Calculations on H3PO4-assisted hydrolysis of the Ge–Si bond in the SiGe cluster model GeH2(OH)-SiH3 in aqueous solution (3 further explicit waters, etchant at 1 mol/L, direct path with no adduct) with B3LYP-D4/C-PCM (remark: this method missed its lab check; ωB97M-V's barriers for Ge and SiGe are far above those from measured etch rates) yield a Gibbs energy rise at 25 °C (between the two points that set ωB97M-V's barrier) of 178.0 kJ/mol.
Calculations on aqueous Ge–Ge bond scission in the Ge model cluster Ge(GeH3)(OH)2–GeH3 by HF (1 further explicit water, etchant at 1 mol/L, direct path with no adduct) with B3LYP-D4/C-PCM (remark: this method missed its lab check; ωB97M-V's barriers for Ge and SiGe are far above those from measured etch rates) yield a Gibbs energy rise at 25 °C (between the two points that set ωB97M-V's barrier) of 190.0 kJ/mol.
Calculations on hydrolysis of the Si–O bond in the SiO2 cluster model SiF3-OSi(OH)3 by H2O in aqueous solution (6 further explicit waters, in pure water, associative path) with B3LYP-D4/C-PCM (remark: this method missed its lab check) yield a Gibbs energy rise at 25 °C (between the two points that set ωB97M-V's barrier) of 33.8 kJ/mol.
Calculations on the aqueous cleavage of the Ge-Ge bond of Ge(OGeH3)2(GeH3)-GeH3 (a cluster model of germanium under its native oxide) by HF (3 further explicit waters, etchant at 1 mol/L, associative path) with B3LYP-D4/C-PCM (remark: this method missed its lab check; rough, as its top isn't a saddle; ωB97M-V's barriers for Ge and SiGe are far above those from measured etch rates) yield a Gibbs energy rise at 25 °C (between the two points that set ωB97M-V's barrier) of 130.9 kJ/mol.
Calculations on the aqueous cleavage of the Si-O bond of Si(OH)3-OSi(OH)3 (a cluster model of SiO2) by acid hydrolysis with H3O⁺ (6 further explicit waters, etchant at 1 mol/L, associative path) with B3LYP-D4/C-PCM (remark: this method missed its lab check; a lower path may exist; probably too high, as the hydronium must stay beside the bond) yield a Gibbs energy rise at 25 °C (between the two points that set ωB97M-V's barrier) of 78.8 kJ/mol.
With B3LYP-D4/C-PCM, we obtain for Si-Ge bond oxidation by H2O2 + HCl in water (SiGe, cluster model SiH3-GeH3) (3 further explicit waters, etchant at 1 mol/L, its parts already together, one-step oxidation) (remark: this method missed its lab check; ωB97M-V's barriers for Ge and SiGe are far above those from measured etch rates) a Gibbs energy rise at 25 °C (between the two points that set ωB97M-V's barrier) of 122.8 kJ/mol.
With B3LYP-D4/C-PCM, we obtain for the breaking of the Ge-Si bond in a cluster model of SiGe, GeH2(SiH3)-SiH3, on reaction with HF in the aqueous phase (2 further explicit waters, etchant at 1 mol/L, direct path with no adduct) (remark: this method missed its lab check; ωB97M-V's barriers for Ge and SiGe are far above those from measured etch rates) a Gibbs energy rise at 25 °C (between the two points that set ωB97M-V's barrier) of 199.7 kJ/mol.
With B3LYP-D4/C-PCM, we obtain for the breaking of the Si-N bond in a cluster model of SiBN, SiF3-NHBH2, on reaction with OH⁻ in the aqueous phase (3 further explicit waters, etchant at 1 mol/L, associative path) (remark: this method missed its lab check; ωB97M-V's Si-N barriers are far below those from measured etch rates) a Gibbs energy rise at 25 °C (between the two points that set ωB97M-V's barrier) of 97.5 kJ/mol.